Computed values

Hf$_{2}$Si$_{2}$O$_{5}$N$_{2}$ in the amorphous state, one He atom, at one cell's bottleneck, in a ring of 2 Hf, 2 Si, 2 N and 2 O atoms, centred 1.84 Å from the nearest atom of the undisturbed glass, closest contact He to O 2.06 Å, at the transition state | r2SCAN+rVV10 (remark: a learned potential made the glass) | atoms-in-molecules (AIM) charge on helium -0.06 e | maximum displacement d$_{max}$ of any glass atom 0.26 Å | glass strain energy 0.31 eV